Calculated properties

[r²SCAN+rVV10, with faces that a learned potential relaxed and DFT didn't] Sr(OH)2·2H2O (Cm): E_form of a 5 nm particle from MLFF-relaxed slabs not re-relaxed in DFT = -1.445 eV atom⁻¹